Simulation summary

WC run on C40 VSi2 in P6222, +2.4% uniaxial strain along [11-20], other dimensions held finished: electronic DOS in a window of about ±0.2 eV centered on the Fermi energy = 0.571 states/eV per atom
HSE06 run on LaPtSi3 in No. 107, lattice fixed to that of LaPtGe3 finished: electronic DOS in a window of about ±0.2 eV centered on the Fermi energy = 0.220 states/eV per atom
r²SCAN run on MoTaW2 in No. 225, lattice fixed to that of TaNbW2 finished: electronic DOS in a window of about ±0.2 eV centered on the Fermi energy = 0.396 states/eV per atom
LDA run on AuFe4Zr in No. 216 finished: electronic DOS in a window of about ±0.2 eV centered on the Fermi energy = 1.126 states/eV per atom, spin polarisation of the electronic states near the Fermi level = -22.88 %, largest single-site spin moment (m_max) = 1.556 Bohr magnetons
AM05 run on Ti2Bi in I4/mmm, +3% biaxial strain in the (100) plane, other dimensions held finished: electronic DOS in a window of about ±0.2 eV centered on the Fermi energy = 1.296 states/eV per atom
PBEsol run on Mo7Ti in No. 123, (001) in-plane biaxial strain of -1% finished: electronic DOS in a window of about ±0.2 eV centered on the Fermi energy = 0.494 states/eV per atom, energy relative to the unstrained structure = 4.860 meV/atom, mean in-plane stress σ∥ (positive = tensile) = -5.297 GPa
HSE06 run on AlCoIrTa in No. 47, lattice fixed to that of TaRuIrAl finished: electronic DOS in a window of about ±0.2 eV centered on the Fermi energy = 0.261 states/eV per atom, spin polarisation of the electronic states near the Fermi level = 45.02 %, largest single-site spin moment (m_max) = 1.831 Bohr magnetons
r2SCAN+SOC run on Al2AuNb in No. 123 finished: electronic DOS in a window of about ±0.2 eV centered on the Fermi energy = 0.322 states/eV per atom, mean Fermi speed = 4.847 10⁵ m/s
r²SCAN run on Zr3Bi in P63/mmc finished: electronic DOS in a window of about ±0.2 eV centered on the Fermi energy = 1.181 states/eV per atom
optB88-vdW run on GeHgSeTe in P-6m2 finished: electronic DOS in a window of about ±0.2 eV centered on the Fermi energy = 0.067 states/eV per atom
r²SCAN run on Ta5V in No. 65, under biaxial strain of +2.25% in the (010) plane, other dimensions fixed finished: electronic DOS in a window of about ±0.2 eV centered on the Fermi energy = 1.431 states/eV per atom, energy relative to the unstrained structure = 22.61 meV/atom, mean in-plane stress σ∥ (positive = tensile) = 8.870 GPa
HSE06 run on YRuGa in P-6m2 finished: electronic DOS in a window of about ±0.2 eV centered on the Fermi energy = 0.515 states/eV per atom, mean Fermi speed = 6.071 10⁵ m/s
MS-PBEl run on LaTiPt2Ga in I-4m2 finished: electronic DOS in a window of about ±0.2 eV centered on the Fermi energy = 0.861 states/eV per atom
PBEsol run on Ta2Ti3Zr in No. 123 finished: electronic DOS in a window of about ±0.2 eV centered on the Fermi energy = 1.663 states/eV per atom, VRH shear modulus G = 30.28 GPa, Hill-averaged Young's modulus = 84.14 GPa, elastic stiffness c11 = 156.6 GPa, elastic stiffness c12 = 104.6 GPa, elastic stiffness c13 = 114.5 GPa
HSE12 run on Ta2MnRu in Fm-3m finished: electronic DOS in a window of about ±0.2 eV centered on the Fermi energy = 0.305 states/eV per atom, mean Fermi speed = 6.061 10⁵ m/s, VRH shear modulus G = 145.4 GPa, Hill-averaged Young's modulus = 370.2 GPa, elastic stiffness c11 = 493.0 GPa, elastic stiffness c12 = 161.7 GPa
r2SCAN+D3(BJ) run on MoS4Zr in No. 6, under biaxial strain of +3% in the (001) plane, other dimensions fixed finished: electronic DOS in a window of about ±0.2 eV centered on the Fermi energy = 0.631 states/eV per atom, energy relative to the unstrained structure = 24.35 meV/atom, mean in-plane stress σ∥ (positive = tensile) = 6.142 GPa
PBEsol run on Cu4ScZn in No. 216 finished: electronic DOS in a window of about ±0.2 eV centered on the Fermi energy = 0.511 states/eV per atom
r2SCAN+SOC run on Mo3TaTi2 in No. 35 finished: electronic DOS in a window of about ±0.2 eV centered on the Fermi energy = 1.152 states/eV per atom
HSE06 run on NiCuZnAl in F-43m finished: electronic DOS in a window of about ±0.2 eV centered on the Fermi energy = 0.255 states/eV per atom, mean Fermi speed = 12.12 10⁵ m/s, VRH shear modulus G = 54.14 GPa, Hill-averaged Young's modulus = 143.7 GPa, elastic stiffness c11 = 165.1 GPa, elastic stiffness c12 = 125.6 GPa
HSE06 run on Cu2GaMg in No. 123 finished: electronic DOS in a window of about ±0.2 eV centered on the Fermi energy = 0.233 states/eV per atom, mean Fermi speed = 11.82 10⁵ m/s
LDA+SOC run on Ag4Rh in No. 87 finished: electronic DOS in a window of about ±0.2 eV centered on the Fermi energy = 0.515 states/eV per atom
r2SCAN+D3(BJ)-ATM run on InPd3Sr2 in No. 166, lattice fixed to that of Ca2Pd3In finished: electronic DOS in a window of about ±0.2 eV centered on the Fermi energy = 0.388 states/eV per atom
MS0 run on In3Zr4 in No. 191 finished: electronic DOS in a window of about ±0.2 eV centered on the Fermi energy = 0.376 states/eV per atom
HSE06 run on RhSn2 in No. 140, (110) in-plane biaxial strain of +2% finished: electronic DOS in a window of about ±0.2 eV centered on the Fermi energy = 0.312 states/eV per atom, energy relative to the unstrained structure = 10.85 meV/atom, mean in-plane stress σ∥ (positive = tensile) = 4.226 GPa